vanadium(III) chloride [P-31m, No. 162]
functional: DFT (LDA)
average DOS within approximately ±0.2 eV of the Fermi level: 1.039 states/eV per atom
spin polarization ratio near the Fermi energy: 100 %
highest spin moment of any atom: 1.821 μ_B

Zn4Ba3Ge2(1 1 0) [C2/m, No. 12], 16.5 Å film
functional: DFT-r2SCAN
average DOS within approximately ±0.2 eV of the Fermi level: 0.580 states/eV per atom

ScLa2Te2S2(1 0 0) [I4/mmm, No. 139], 11.9 Å film
functional: MS-PBEl
remark: doubtful
average DOS within approximately ±0.2 eV of the Fermi level: 0.443 states/eV per atom

VZrSe4 [P2/m, No. 10]
functional: rVV10
average DOS within approximately ±0.2 eV of the Fermi level: 0.542 states/eV per atom
spin polarization ratio near the Fermi energy: 76.79 %
isotropic shear modulus μ (Hill approximation): 22.31 GPa
Young's modulus E in the Hill approximation: 56.18 GPa
highest spin moment of any atom: 1.259 μ_B
Hill-averaged Poisson ratio: 0.259

Cu3Ag(1 1 0) [P4/mmm, No. 123], 5.7 Å film
functional: DFT-HSE06
remark: doubtful
average DOS within approximately ±0.2 eV of the Fermi level: 0.328 states/eV per atom

Nb5S2(1 1 0) [I4/mmm, No. 139], 11.8 Å film
functional: DFT-r2SCAN
average DOS within approximately ±0.2 eV of the Fermi level: 0.739 states/eV per atom

Mo3V4(0001) [R-3m, No. 166], 18.6 Å film
functional: r2SCAN+SOC
average DOS within approximately ±0.2 eV of the Fermi level: 0.894 states/eV per atom

Ni3Pt [I4/mmm, No. 139]
functional: HSEsol
average DOS within approximately ±0.2 eV of the Fermi level: 0.418 states/eV per atom
spin polarization ratio near the Fermi energy: -55.66 %
highest spin moment of any atom: 1.092 μ_B

Y3PdAl5 [P-62m]
functional: SOGGA
average DOS within approximately ±0.2 eV of the Fermi level: 0.320 states/eV per atom

TaMn4Al3 [P4/mmm], (110) surface, 10.6 Å film
functional: r2SCAN+rVV10
average DOS within approximately ±0.2 eV of the Fermi level: 0.562 states/eV per atom
spin polarization ratio near the Fermi energy: -37.67 %
highest spin moment of any atom: 3.913 μ_B

Mg2LaPd2 [I4/mmm], (100) surface, 8.2 Å film
functional: optB88-vdW
average DOS within approximately ±0.2 eV of the Fermi level: 0.474 states/eV per atom

BiSn2AgNi3(0 1 0) [Cm, No. 8], 4.2 Å film
functional: DFT-HSE06
average DOS within approximately ±0.2 eV of the Fermi level: 0.533 states/eV per atom

In3Zr, (100) thin film, about 11 Å thick, with Al for the outermost In
functional: DFT-HSE06
average DOS within approximately ±0.2 eV of the Fermi level: 0.485 states/eV per atom

CuRu6Ta5(0 0 1) [Immm, No. 71], 6.6 Å film
functional: rev-vdW-DF2
average DOS within approximately ±0.2 eV of the Fermi level: 0.918 states/eV per atom

Nb2PtTe6 [C2/m, No. 12], 2D sheet, 2 layers
functional: rVV10
average DOS within approximately ±0.2 eV of the Fermi level: 0.277 states/eV per atom

CuPd2Zr [I4/mmm, No. 139]
functional: DFT-r2SCAN
average DOS within approximately ±0.2 eV of the Fermi level: 0.384 states/eV per atom
mean carrier speed at the Fermi energy: 5.310 10⁵ m/s

SnPdAg2(11-20) [P-6m2, No. 187], 6.0 Å film
functional: DFT-PBEsol
remark: doubtful
average DOS within approximately ±0.2 eV of the Fermi level: 0.512 states/eV per atom

AgSn [I4/m], (110) surface, 7.5 Å film
functional: mTASK
average DOS within approximately ±0.2 eV of the Fermi level: 0.321 states/eV per atom

Ti2TaRh3 [P4/mmm], (110) surface, 8.2 Å film
functional: BEEF-vdW
average DOS within approximately ±0.2 eV of the Fermi level: 1.037 states/eV per atom

SnPtSc, (10-10) thin film, about 8 Å thick, with Cu for the outermost Pt
functional: DFT-r2SCAN
average DOS within approximately ±0.2 eV of the Fermi level: 0.874 states/eV per atom

Ti6CN2O3(1 0 0) [C2/m, No. 12], 19.1 Å film
functional: r2SCAN+D3(BJ)-ATM
average DOS within approximately ±0.2 eV of the Fermi level: 0.457 states/eV per atom

Pd2Te(0 0 1) [I4/mmm, No. 139], 16.5 Å film
functional: r2SCAN+rVV10
average DOS within approximately ±0.2 eV of the Fermi level: 0.529 states/eV per atom

Sc5SiSe4, (100) thin film, about 9 Å thick ({310} on the underlying cubic axes), with S for the outermost Se
functional: WC
average DOS within approximately ±0.2 eV of the Fermi level: 0.526 states/eV per atom

NiPdLaGe2(1 0 0) [P4/nmm, No. 129], 6.3 Å film
functional: SOGGA
average DOS within approximately ±0.2 eV of the Fermi level: 0.762 states/eV per atom

Ni4Zr3Si2 [P-62m, No. 189]
functional: DFT-r2SCAN
average DOS within approximately ±0.2 eV of the Fermi level: 0.849 states/eV per atom

Rh3Ru(0001) [P6_3/mmc, No. 194], 6.5 Å film
functional: GAM
remark: doubtful
average DOS within approximately ±0.2 eV of the Fermi level: 2.139 states/eV per atom

In2Cu2Sb(1 0 0) [C2/m, No. 12], 4.3 Å film
functional: DFT (LDA)
average DOS within approximately ±0.2 eV of the Fermi level: 0.765 states/eV per atom

AlZn2Y3Mg3(10-10) [P-62m, No. 189], 13.1 Å film
functional: DFT (LDA)
average DOS within approximately ±0.2 eV of the Fermi level: 0.864 states/eV per atom

RhCaSiN(1 0 0) [P4/nmm, No. 129], 7.7 Å film
functional: DFT-PBEsol
remark: doubtful
average DOS within approximately ±0.2 eV of the Fermi level: 0.252 states/eV per atom

BiTi4N2S(11-20) [P-6m2, No. 187], 6.4 Å film
functional: WC
average DOS within approximately ±0.2 eV of the Fermi level: 0.679 states/eV per atom

Au6CuIn2 [P42/mnm], (001) surface, 8.0 Å film
functional: AM05
average DOS within approximately ±0.2 eV of the Fermi level: 0.382 states/eV per atom

Mn2Fe3Al4 [P-3m1], (10-10) surface, 14.1 Å film
functional: DFT-PBEsol
average DOS within approximately ±0.2 eV of the Fermi level: 0.847 states/eV per atom
spin polarization ratio near the Fermi energy: -19.13 %
highest spin moment of any atom: 3.333 μ_B